DFT results

r²SCAN run on Cu3AgPt (No. 160) finished: min. optical phonon freq. at Γ (imag. as negative) = 47.20 cm⁻¹
MACE-MPA-0+D3(BJ) (machine-learned potential) run on Ga3AlNAs3 (Pm), +0.5% biaxial strain in the (001) plane finished: min. optical phonon freq. at Γ (imag. as negative) = 65.52 cm⁻¹
r²SCAN run on K2AgIrCl6 (P-3m1), +1% uniaxial strain along [1-100], other dimensions held finished: min. optical phonon freq. at Γ (imag. as negative) = -30.57 cm⁻¹
r²SCAN run on Al7P2Sb5 (No. 160) finished: min. optical phonon freq. at Γ (imag. as negative) = 34.60 cm⁻¹, average κ_L at 300 K = 24.78 W/(m·K), in-plane (⊥ c) lattice thermal conductivity at 300 K = 27.79 W/(m·K), κ_l,avg (300 K, no isotope scattering) = 25.24 W/(m·K)
HSE06 run on Ga2In4P3As3 (No. 156), at 2 GPa finished: min. optical phonon freq. at Γ (imag. as negative) = 32.97 cm⁻¹
rVV10 run on ordered Al0.5Ga0.5OCl (No. 25) finished: min. optical phonon freq. at Γ (imag. as negative) = 109.0 cm⁻¹
GGA-PBEsol run on Sn2InAgBa (No. 44) finished: min. optical phonon freq. at Γ (imag. as negative) = 38.36 cm⁻¹, e-ph coupling constant = 0.419, mean free path l_e of conduction electrons at 300 K = 7.994 nm
SevenNet-l3i5 (machine-learned potential) run on TiCuAl4 (Amm2) finished: min. optical phonon freq. at Γ (imag. as negative) = 77.86 cm⁻¹
PET-OMAD-S (machine-learned potential) run on Nb2Ta2Hf (No. 12) finished: min. optical phonon freq. at Γ (imag. as negative) = 67.03 cm⁻¹
GGA-PBEsol run on antifluorite lithium oxide, -3% biaxial strain in the (110) plane finished: min. optical phonon freq. at Γ (imag. as negative) = 451.6 cm⁻¹, average κ_L at 300 K = 28.12 W/(m·K), κ_l,avg (300 K, no isotope scattering) = 29.28 W/(m·K)
r²SCAN run on potassium aluminate (KAlO2) (No. 5) finished: min. optical phonon freq. at Γ (imag. as negative) = 53.84 cm⁻¹, average electronic part of the relative permittivity = 2.183, polarization-averaged long-wavelength refractive index = 1.478 [lab value: KAlO2 (cubic, Fd-3m): refractive index = 1.603 (single crystal, at 589 nm)]
GGA-PBEsol run on lead metaniobate (PbNb2O6) (No. 12), +1.5% biaxial strain in the (001) plane finished: min. optical phonon freq. at Γ (imag. as negative) = 51.56 cm⁻¹
PET-OMat-S (machine-learned potential) run on W2Co3Al (Cmmm), -3.6% biaxial strain in the (001) plane, other dimensions held finished: min. optical phonon freq. at Γ (imag. as negative) = 71.39 cm⁻¹
GGA-PBEsol run on Zr2NbIr2 (Immm), on the lattice of Zr2NbCo2 finished: min. optical phonon freq. at Γ (imag. as negative) = 43.30 cm⁻¹
r²SCAN run on Al6RhNi3Nb2 (No. 107), at 5 GPa finished: min. optical phonon freq. at Γ (imag. as negative) = 133.8 cm⁻¹
CHGNet 0.3.0 (machine-learned potential) run on MAX-phase niobium gallium carbide finished: min. optical phonon freq. at Γ (imag. as negative) = 24.48 cm⁻¹